First-principles data

Calculations on La3Co3Bi (P6_3/m, #176) with r²SCAN yield a lattice parameter a of 9.689 angstrom, a lattice parameter c of 4.394 angstrom, a ρ_calc of 7.461 g/cm³, a mean NN distance of 2.685 angstrom and a minimum distance between any two atoms of 2.287 angstrom.
With vdW-DF-cx, we obtain for the PdNiZnIn(110) surface (F-43m, #216) (8.7 Å film) a density of electronic states g(E) within roughly 0.2 eV on either side of the Fermi level of 0.508 states/eV per atom.
With AM05+U, we obtain for NiBF5 (C2/c, #15) (remark: not the ground state) a largest on-site spin moment of 1.857 μB.
With r²SCAN, we obtain for the (010) surface of CsNa2H2F (Immm) (11.5 Å film) an ionization potential of 4.08 eV.
With PBEsol, we obtain for Ti3Pt2NiSi3 (Imm2, #44) (remark: without LO-TO splitting) a top zone-centre optical mode of 384 cm⁻¹.
Calculations on the Ti3IrRh2(101) surface (P4/mmm, #123) (8.4 Å film) with MS-PBEl yield a density of electronic states g(E) within roughly 0.2 eV on either side of the Fermi level of 0.584 states/eV per atom.
Calculations on the TiNb2Ru3(10-10) surface (P-3m1, #164) (3.8 Å film) with HSE06 (remark: doubtful: it includes the strain energy of another functional's geometry) yield a surface energy of 2.63 J m-2.
Calculations on Hf2Zr2VN5 (C2/m, #12) with PBEsol yield a formation energy of -1.72 eV atom⁻¹.
With vdW-DF3-opt1, we obtain for a neutral Sb vacancy (site 1 of 3) in Ga7P2As2Sb3 (Cm) (42-atom cell) a calculated energy of the lowest unoccupied state relative to the highest occupied state of 0.000 eV.
With r2SCAN+rVV10, we obtain for Br incorporated on the Se sublattice (BrSe) (next to 1 Ag and 3 Cr) in Cr4AgZnSe8 (I-4m2, #119) (1 in 16) a density of electronic states g(E) within roughly 0.4 eV on either side of the Fermi level of 0.239 states/eV per atom, a spin polarization near EF of 53.93 %, a net spin magnetisation per cell of 23.12 μB and a largest on-site spin moment of 3.054 μB.
Calculations on the RuAl2(100) surface (Fddd, #70) (5.9 Å film) with r²SCAN yield an E_vac − EF of 4.46 eV.
Calculations on Cl incorporated on the O sublattice (ClO) (next to 5 Li and 1 Ru) in Li3RuO4 (P2/c, #13) (1 in 16) with r2SCAN-L yield a net spin magnetisation per cell of 1 μB and a largest on-site spin moment of 1.854 μB.
With r²SCAN, we obtain for the neutral Zr vacancy (VZr) in ZrNi3Ge2 (P6_3/mmc, #194) (36-atom cell) a mean outward NN displacement Δr around the defect of -0.044 angstrom and a largest atomic shift in the host crystal of 0.207 angstrom.
Calculations on the FeSbTe(001) surface (P2_1/c, #14) (5.9 Å film) with PBEsol+SOC yield a magnetic moment of 0.41 Bohr magnetons per atom.
With GW (G0W0@PBEsol), we obtain for a neutral Te vacancy (3-fold site) in BiTeO4 (Cc) (24-atom cell) a calculated energy of the lowest unoccupied state relative to the highest occupied state of 1.248 eV.
Calculations on the Hf2TiNbN4(100) surface (I-4m2, #119) (11.0 Å film) with HSE06 yield a calculated band gap Eg of 0.00 eV.